Task: estimate the B3LYP-D4/C-PCM result for the initial intermediate in aqueous-phase V–O bond breaking by HF in the VO(OH)₂–OVO(OH)₂ cluster model of V₂O₅ (3 further explicit waters, etchant at 1 mol/L, a path on which the metal first binds the new group; at this point: with the bond whole and a new group other than water on the metal).
Answer: d(V–O) for the bond to the leaving group 1.818 Å, new-bond length d(V–F) 1.791 Å and angle between the newly formed bond and the leaving-group bond 110 °